DFT results

Calculations on Ce₃AlVS₇ in P6₃ with r2SCAN meta-GGA yield an electric field gradient V_zz at Al of -0.24 ×10²¹ V/m², an aluminum electric field gradient (EFG) asymmetry parameter of 0.00, a magnitude of the Al quadrupole coupling constant of 0.850 MHz, a highest nuclear quadrupole resonance frequency of aluminum of 0.255 MHz, an electric field gradient V_zz at V of -0.61 ×10²¹ V/m² and a vanadium electric field gradient (EFG) asymmetry parameter of 0.00.
Calculations on RaGdMn2O5 in P4/mmm with r2SCAN+U yield an electric field gradient V_zz at Mn of 0.80 ×10²¹ V/m², a manganese electric field gradient (EFG) asymmetry parameter of 0.00, a magnitude of the Mn quadrupole coupling constant of 6.38 MHz and a highest nuclear quadrupole resonance frequency of manganese of 1.91 MHz.
Calculations on CaCu₃Mn₂Ru₂O₁₂ in C2/m with r2SCAN+U yield an electric field gradient V_zz at Ca of -0.48 ×10²¹ V/m², a calcium electric field gradient (EFG) asymmetry parameter of 0.00, a magnitude of the Ca quadrupole coupling constant of 0.478 MHz, a highest nuclear quadrupole resonance frequency of calcium of 0.102 MHz, an electric field gradient V_zz at Mn of -2.72 ×10²¹ V/m² and a manganese electric field gradient (EFG) asymmetry parameter of 0.67.
With r2SCAN+rVV10, we obtain for Sr2Ni2Zn in R-3m an electric field gradient V_zz at Sr of -3.58 ×10²¹ V/m², a strontium electric field gradient (EFG) asymmetry parameter of 0.00, a magnitude of the Sr quadrupole coupling constant of 26.4 MHz, a highest nuclear quadrupole resonance frequency of strontium of 4.40 MHz, an electric field gradient V_zz at Ni of 4.15 ×10²¹ V/m² and a nickel electric field gradient (EFG) asymmetry parameter of 0.00.
With r2SCAN meta-GGA, we obtain for Ti₂V₂C₃ in C2/m an electric field gradient V_zz at Ti of 3.80 ×10²¹ V/m², a titanium electric field gradient (EFG) asymmetry parameter of 0.90, a magnitude of the Ti quadrupole coupling constant of 22.7 MHz, a highest nuclear quadrupole resonance frequency of titanium of 4.44 MHz, an electric field gradient V_zz at V of -5.78 ×10²¹ V/m² and a vanadium electric field gradient (EFG) asymmetry parameter of 0.49.
Calculations on Co2NiZn8 in Immm with r2SCAN meta-GGA yield an electric field gradient V_zz at Co of 3.64 ×10²¹ V/m², a cobalt electric field gradient (EFG) asymmetry parameter of 0.11, a magnitude of the Co quadrupole coupling constant of 37.0 MHz, a highest nuclear quadrupole resonance frequency of cobalt of 7.92 MHz, an electric field gradient V_zz at Ni of 2.15 ×10²¹ V/m² and a nickel electric field gradient (EFG) asymmetry parameter of 0.15.
Calculations on CsAgPuSe₃ in Cmcm with r2SCAN+rVV10 yield an electric field gradient V_zz at Cs of 5.81 ×10²¹ V/m², a cesium electric field gradient (EFG) asymmetry parameter of 0.14, a magnitude of the Cs quadrupole coupling constant of 0.482 MHz, a highest nuclear quadrupole resonance frequency of cesium of 0.103 MHz, an electric field gradient V_zz at Ag of -3.25 ×10²¹ V/m² and a silver electric field gradient (EFG) asymmetry parameter of 0.26.
Calculations on PdAuIn₂ in P3̄m1 with r2SCAN meta-GGA yield an electric field gradient V_zz at Pd of -9.57 ×10²¹ V/m², a palladium electric field gradient (EFG) asymmetry parameter of 0.00, a magnitude of the Pd quadrupole coupling constant of 153 MHz, a highest nuclear quadrupole resonance frequency of palladium of 45.8 MHz, an electric field gradient V_zz at In of 9.74 ×10²¹ V/m² and an indium electric field gradient (EFG) asymmetry parameter of 0.00.
With r2SCAN meta-GGA, we obtain for TlCoRhSe₃ in P2₁/m an electric field gradient V_zz at Rh of 1.12 ×10²¹ V/m² and a rhodium electric field gradient (EFG) asymmetry parameter of 0.58.
Calculations on C₁₆H₁₂Cl₃NO₃ in P1̄ with r2SCAN+rVV10 yield an electric field gradient V_zz at N of -8.19 ×10²¹ V/m², a nitrogen electric field gradient (EFG) asymmetry parameter of 0.14, a magnitude of the N quadrupole coupling constant of 4.05 MHz and a highest nuclear quadrupole resonance frequency of nitrogen of 3.18 MHz.
Calculations on Ba₂Cr₂OSe₂F₂ in I4/mmm with r2SCAN meta-GGA yield an electric field gradient V_zz at Ba of -1.22 ×10²¹ V/m², a barium electric field gradient (EFG) asymmetry parameter of 0.00, a magnitude of the Ba quadrupole coupling constant of 6.94 MHz, a highest nuclear quadrupole resonance frequency of barium of 3.47 MHz, an electric field gradient V_zz at Cr of 6.06 ×10²¹ V/m² and a chromium electric field gradient (EFG) asymmetry parameter of 0.13.
Calculations on MgSnSe₂ in R3̄m with r2SCAN meta-GGA yield an electric field gradient V_zz at Se of 3.08 ×10²¹ V/m² and a selenium electric field gradient (EFG) asymmetry parameter of 0.00.
With r2SCAN meta-GGA, we obtain for ScPtGe in Pnma an electric field gradient V_zz at Sc of 0.32 ×10²¹ V/m², a scandium electric field gradient (EFG) asymmetry parameter of 0.45, a magnitude of the Sc quadrupole coupling constant of 1.69 MHz, a highest nuclear quadrupole resonance frequency of scandium of 0.355 MHz, an electric field gradient V_zz at Ge of 7.02 ×10²¹ V/m² and a germanium electric field gradient (EFG) asymmetry parameter of 0.23.
Calculations on Sc2Cu6Al in P-3m1 with r2SCAN meta-GGA yield an electric field gradient V_zz at Sc of 0.30 ×10²¹ V/m², a scandium electric field gradient (EFG) asymmetry parameter of 0.01, a magnitude of the Sc quadrupole coupling constant of 1.62 MHz, a highest nuclear quadrupole resonance frequency of scandium of 0.346 MHz, an electric field gradient V_zz at Cu of 1.64 ×10²¹ V/m² and a copper electric field gradient (EFG) asymmetry parameter of 0.78.
With r2SCAN meta-GGA, we obtain for Au₄AlSn₅ in C2/m an electric field gradient V_zz at Al of 3.47 ×10²¹ V/m², an aluminum electric field gradient (EFG) asymmetry parameter of 0.31, a magnitude of the Al quadrupole coupling constant of 12.3 MHz and a highest nuclear quadrupole resonance frequency of aluminum of 3.62 MHz.
With r2SCAN meta-GGA, we obtain for HfNi₄Ga₃ in P4/mmm an electric field gradient V_zz at Hf of -5.34 ×10²¹ V/m², a hafnium electric field gradient (EFG) asymmetry parameter of 0.00, a magnitude of the Hf quadrupole coupling constant of 435 MHz, a highest nuclear quadrupole resonance frequency of hafnium of 93.2 MHz, an electric field gradient V_zz at Ni of 0.87 ×10²¹ V/m² and a nickel electric field gradient (EFG) asymmetry parameter of 0.62.
Calculations on AgGaGe₂O₆ in C2/c with r2SCAN meta-GGA yield an electric field gradient V_zz at Ge of -3.79 ×10²¹ V/m², a germanium electric field gradient (EFG) asymmetry parameter of 0.25, a magnitude of the Ge quadrupole coupling constant of 18.0 MHz and a highest nuclear quadrupole resonance frequency of germanium of 2.98 MHz.
With r2SCAN meta-GGA, we obtain for La₆Ir₃Sn in P2₁/m an electric field gradient V_zz at Sn of 4.09 ×10²¹ V/m² and a tin electric field gradient (EFG) asymmetry parameter of 0.33.
Calculations on Nb₄FeP in P4/mcc with r2SCAN meta-GGA yield an electric field gradient V_zz at P of 7.67 ×10²¹ V/m² and a phosphorus electric field gradient (EFG) asymmetry parameter of 0.00.
With r2SCAN meta-GGA, we obtain for LaTaSe3 in C2/m an electric field gradient V_zz at La of -3.58 ×10²¹ V/m², a lanthanum electric field gradient (EFG) asymmetry parameter of 0.28, a magnitude of the La quadrupole coupling constant of 17.8 MHz, a highest nuclear quadrupole resonance frequency of lanthanum of 3.79 MHz, an electric field gradient V_zz at Ta of -15.8 ×10²¹ V/m² and a tantalum electric field gradient (EFG) asymmetry parameter of 0.68.
With r2SCAN meta-GGA, we obtain for LaZnAsN in R3m an electric field gradient V_zz at N of 2.57 ×10²¹ V/m², a nitrogen electric field gradient (EFG) asymmetry parameter of 0.00, a magnitude of the N quadrupole coupling constant of 1.27 MHz and a highest nuclear quadrupole resonance frequency of nitrogen of 0.951 MHz.
Calculations on BaCu₂ in I4₁/amd with r2SCAN meta-GGA yield an electric field gradient V_zz at Ba of 5.68 ×10²¹ V/m², a barium electric field gradient (EFG) asymmetry parameter of 0.00, a magnitude of the Ba quadrupole coupling constant of 32.4 MHz, a highest nuclear quadrupole resonance frequency of barium of 16.2 MHz, an electric field gradient V_zz at Cu of 5.28 ×10²¹ V/m² and a copper electric field gradient (EFG) asymmetry parameter of 0.01.
Calculations on Na₂AlCrO₄ in P2/m with r2SCAN+U yield an electric field gradient V_zz at Al of 0.79 ×10²¹ V/m², an aluminum electric field gradient (EFG) asymmetry parameter of 0.06, a magnitude of the Al quadrupole coupling constant of 2.79 MHz, a highest nuclear quadrupole resonance frequency of aluminum of 0.837 MHz, an electric field gradient V_zz at Cr of 1.14 ×10²¹ V/m² and a chromium electric field gradient (EFG) asymmetry parameter of 0.82.
With r2SCAN meta-GGA, we obtain for Li₄SBr₂ in P4₁22 an electric field gradient V_zz at S of -1.89 ×10²¹ V/m², a sulfur electric field gradient (EFG) asymmetry parameter of 0.26, a magnitude of the S quadrupole coupling constant of 3.17 MHz and a highest nuclear quadrupole resonance frequency of sulfur of 1.60 MHz.
Calculations on RbAlBr4 in Pnma with r2SCAN+rVV10 yield an electric field gradient V_zz at Rb of -2.37 ×10²¹ V/m², a rubidium electric field gradient (EFG) asymmetry parameter of 0.45, a magnitude of the Rb quadrupole coupling constant of 7.65 MHz, a highest nuclear quadrupole resonance frequency of rubidium of 3.95 MHz, an electric field gradient V_zz at Al of -0.26 ×10²¹ V/m² and an aluminum electric field gradient (EFG) asymmetry parameter of 0.71.
Calculations on RbCdGaF₆ in Imma with r2SCAN meta-GGA yield an electric field gradient V_zz at Ga of 5.15 ×10²¹ V/m², a gallium electric field gradient (EFG) asymmetry parameter of 0.05, a magnitude of the Ga quadrupole coupling constant of 21.3 MHz and a highest nuclear quadrupole resonance frequency of gallium of 10.7 MHz.
Calculations on CaSb3O4Br3 in I4mm with r2SCAN+rVV10 yield an electric field gradient V_zz at Ca of 0.44 ×10²¹ V/m², a calcium electric field gradient (EFG) asymmetry parameter of 0.00, a magnitude of the Ca quadrupole coupling constant of 0.435 MHz and a highest nuclear quadrupole resonance frequency of calcium of 0.093 MHz.
Calculations on SrPd2B2C in I4/mmm with r2SCAN meta-GGA yield an electric field gradient V_zz at C of -2.55 ×10²¹ V/m² and a carbon electric field gradient (EFG) asymmetry parameter of 0.00.
Calculations on Ti₄Zn₂CN in P3̄m1 with r2SCAN meta-GGA yield an electric field gradient V_zz at N of -0.18 ×10²¹ V/m², a nitrogen electric field gradient (EFG) asymmetry parameter of 0.00, a magnitude of the N quadrupole coupling constant of 0.087 MHz and a highest nuclear quadrupole resonance frequency of nitrogen of 0.065 MHz.
Calculations on Tl₃TaSe₄ in I4̄3m with r2SCAN+rVV10 yield an electric field gradient V_zz at Tl of -12.8 ×10²¹ V/m², a thallium electric field gradient (EFG) asymmetry parameter of 0.00, an electric field gradient V_zz at Ta of 0.00 ×10²¹ V/m², an electric field gradient V_zz at Se of -5.44 ×10²¹ V/m² and a selenium electric field gradient (EFG) asymmetry parameter of 0.00.
With r2SCAN meta-GGA, we obtain for SrSi₆N₈ in Imm2 an electric field gradient V_zz at Sr of 6.22 ×10²¹ V/m², a strontium electric field gradient (EFG) asymmetry parameter of 0.64, a magnitude of the Sr quadrupole coupling constant of 45.9 MHz and a highest nuclear quadrupole resonance frequency of strontium of 7.38 MHz.
Calculations on BaCuZn in P6̄m2 with r2SCAN meta-GGA yield an electric field gradient V_zz at Ba of -6.66 ×10²¹ V/m², a barium electric field gradient (EFG) asymmetry parameter of 0.00, a magnitude of the Ba quadrupole coupling constant of 38.0 MHz, a highest nuclear quadrupole resonance frequency of barium of 19.0 MHz, an electric field gradient V_zz at Cu of 4.34 ×10²¹ V/m² and a copper electric field gradient (EFG) asymmetry parameter of 0.00.